Computed values

formula; case; method; remark; mean F-In ICOHP for added F bonded to 1 In [eV]; average covalent bond order ICOBI between F and In for newly added F bonded to 1 In
hydroxylated bixbyite In2O3(111) slab with 3.4 OH_br per nm² plus 3.4 adsorbed HF per nm²; 1.78 nm² supercell; r2SCAN+rVV10; "a rebuilt layer, which a real surface needn't reach; from a provisional projection"; -4.56; 0.45